r2SCAN gives Y3ThP4 (Cmmm) a density of 5.49 g/cm³, an energy above competing phases of 2 meV/atom, a cohesive energy of 5.83 eV/atom and a states at Fermi level of 0.21 per eV per atom.

r2SCAN+rVV10 predicts that TiSe₅ (Cmcm, no. 63) has a density of 5.02 g/cm³, an energy above competing phases of 5 meV/atom, a cohesive energy of 3.71 eV/atom and a states at Fermi level of 0.01 per eV per atom.

r2SCAN+rVV10 gives SnTi₃O (Cmcm, no. 63) a density of 6.29 g/cm³, an energy above competing phases of 57 meV/atom, a cohesive energy of 5.55 eV/atom and a states at Fermi level of 0.68 per eV per atom.

r2SCAN gives Sc₃Er₂S₆ (C2/m, no. 12) a density of 4.93 g/cm³, an energy above competing phases of -2 meV/atom and a states at Fermi level of 0.42 per eV per atom.

r2SCAN gives CrNiTe₄ (C2/m, no. 12) a density of 6.65 g/cm³, an energy above competing phases of 35 meV/atom, a cohesive energy of 3.14 eV/atom and a states at Fermi level of 0.34 per eV per atom.

OFR2 gives D03 GaFe₃ (Fm3̄m, no. 225) a density of 8.52 g/cm³ and a states at Fermi level of 0.91 per eV per atom.

r2SCAN gives Cr₂NiTe₄ (Fd3̄m, no. 227) a density of 6.56 g/cm³, an energy above competing phases of 32 meV/atom, a cohesive energy of 3.31 eV/atom and a states at Fermi level of 0.60 per eV per atom.

r2SCAN+D4 predicts that Sc₄SbTe₃ (P6₃/mmc, no. 194) has a density of 5.60 g/cm³, an energy above competing phases of -3 meV/atom and a states at Fermi level of 0.49 per eV per atom.

r2SCAN predicts that Ga₃Fe₁₃ (Amm2, no. 38) has a density of 8.02 g/cm³, an energy above competing phases of 15 meV/atom, a cohesive energy of 4.40 eV/atom and a states at Fermi level of 0.56 per eV per atom.

r2SCAN gives Sc₅CuS₈ (F4̄3m, no. 216) a density of 3.06 g/cm³, an energy above competing phases of 40 meV/atom and a cohesive energy of 5.36 eV/atom.

r2SCAN gives SnZnLa (P6₃/mmc, no. 194) a density of 6.80 g/cm³, an energy above competing phases of -90 meV/atom, a cohesive energy of 3.66 eV/atom and a states at Fermi level of 0.15 per eV per atom.

r2SCAN predicts that AgMgGaSe3 (Cc) has a density of 4.79 g/cm³, an energy above competing phases of 20 meV/atom and a cohesive energy of 3.33 eV/atom.

r2SCAN predicts that Hf2TaB6 (P6/mmm) has a density of 11.60 g/cm³, an energy above competing phases of 15 meV/atom, a cohesive energy of 7.37 eV/atom and a states at Fermi level of 0.19 per eV per atom.

rev-vdW-DF2 predicts that ZnBa₂N₂ (I4/mmm, no. 139) has a density of 5.49 g/cm³ and an energy above competing phases of -40 meV/atom.

r2SCAN gives SnNaF₅ (C2/c, no. 15) a density of 3.59 g/cm³, an energy above competing phases of 0 meV/atom and a cohesive energy of 4.07 eV/atom.

r2SCAN predicts that rock-salt LaN (Fm-3m) has a density of 6.80 g/cm³, an energy above competing phases of 12 meV/atom and a cohesive energy of 5.88 eV/atom. Measurements on it find a density of 6.73 g/cm³ and a cohesive energy of 1205 kJ/mol (heats of formation).